Crystal	System	Theory	Remark	Result
near-interface V_Ge at pseudomorphic Ge on the (001) face of Si	0.7 Å into the Ge from interface 1, at a site bonded to 2 Ge + 2 Si	TASK	one site in one model; the same calculation in HSE06 missed its lab check	Hubbard U of the defect level, U_eff, with q = -1 as the middle charge state 0.24 eV
O_i close to the Si(111)–SiO2 boundary	0.7 Å into the Si from interface 1, bonded to 2 Si at charge 0, bonded to 2 Si at charge -2	TASK	one site in one model; its rebonding leaves an atom further out short of a bond; the same calculation in HSE06 missed its lab check	Hubbard U of the defect level, U_eff, with q = -1 as the middle charge state -2.38 eV
O_i close to the Si(001)–HfO2 boundary	0.9 Å into the Si from interface 2, the lower (001) face of Si against HfO2, bonded to 2 Si at charge 0, bonded to 2 Si at charge -2	HSE	one site in one model; its rebonding leaves an atom further out short of a bond; the defect moves or rebonds away from this site; this method missed its lab check	Hubbard U of the defect level, U_eff, with q = -1 as the middle charge state -3.96 eV
an O vacancy near the interface of amorphous La2O3 on amorphous SiO2	1.5 Å into the amorphous SiO2 from interface 2, at a site bonded to 1 La + 2 Si	TASK	one site in one model; includes a wider rearrangement of the stack; not converged with the cell's size; the same calculation in HSE06 missed its lab check	Hubbard U of the defect level, U_eff, with q = +1 as the middle charge state 0.35 eV
near-interface O vacancy in HfSiO4/Si(001)	2.7 Å into the amorphous HfSiO4 from interface 1, the upper (001) face of Si against HfSiO4, at a site bonded to 2 Hf + 1 Si	TASK	one site in one model; includes a wider rearrangement of the stack; not converged with the cell's size; a lower structure may be missing; the same calculation in HSE06 missed its lab check	Hubbard U of the defect level, U_eff, with q = +1 as the middle charge state -0.36 eV
Si on C's site near the interface of nitrided SiO2 on the polar faces of 4H-SiC	0.7 Å into the 4H-SiC from interface 1, the Si face, (0001), of 4H-SiC against nitrided SiO2, at a site bonded to 4 Si	HISS	one site in one model; includes a wider rearrangement of the stack; its rebonding leaves an atom further out short of a bond; not converged with the cell's size; the same calculation in HSE06 missed its lab check	Hubbard U of the defect level, U_eff, with q = +3 as the middle charge state -0.93 eV
near-interface O vacancy in a-SiO2/β-Ga2O3(-201)	3.0 Å into the amorphous SiO2 from interface 1, at a site bonded to 2 Si	TASK	one site in one model; not converged with the cell's size; the same calculation in HSE06 missed its lab check	Hubbard U of the defect level, U_eff, with q = +1 as the middle charge state -2.78 eV
Ga vacancy near the interface of Al2O3 on the Ga-terminated surface of GaAs(001)	3.2 Å into the GaAs from interface 1, the upper cation-terminated (001) face of GaAs against Al2O3, at a site bonded to 4 As	TASK	one site in one model; includes a wider rearrangement of the stack; not converged with the cell's size; the same calculation in HSE06 missed its lab check	Hubbard U of the defect level, U_eff, with q = -1 as the middle charge state 0.19 eV; Hubbard U of the defect level, U_eff, with q = -2 as the middle charge state -0.08 eV
near-interface N_O in an a-Al2O3/a-InGaZnO4 stack	1.8 Å into the amorphous InGaZnO4 from interface 2, at a site bonded to 2 In + 2 Zn	TASK	one site in one model; includes a wider rearrangement of the stack; not converged with the cell's size; the same calculation in HSE06 missed its lab check	Hubbard U of the defect level, U_eff, with q = +1 as the middle charge state -0.32 eV
Al vacancy near the interface of SiO2 on the polar faces of Al0.25Ga0.75N	3.9 Å into the Al0.25Ga0.75N from interface 2, the N face, (000-1), of Al0.25Ga0.75N against SiO2, at a site bonded to 4 N	HSE	one site in one model; not converged with the cell's size; this method missed its lab check	Hubbard U of the defect level, U_eff, with q = -1 as the middle charge state -0.09 eV
V_In close to the interface of Al2O3 and In-terminated InP(001)	6.5 Å into the InP from interface 1, the upper cation-terminated (001) face of InP against Al2O3, at a site bonded to 4 P	TASK	one site in one model; the defect moves or rebonds away from this site; the same calculation in HSE06 missed its lab check	Hubbard U of the defect level, U_eff, with q = -1 as the middle charge state -0.64 eV; Hubbard U of the defect level, U_eff, with q = -2 as the middle charge state 0.17 eV
interstitial O near the interface of amorphous HfO2 on amorphous In2O3	1.0 Å into the amorphous In2O3 from interface 1, bonded to 1 Hf + 2 In at charge +2, bonded to 2 Hf + 2 In at charge -2	HSE	one site in one model; the defect moves or rebonds away from this site; not converged with the cell's size; this method missed its lab check	Hubbard U of the defect level, U_eff, with q = +1 as the middle charge state -1.06 eV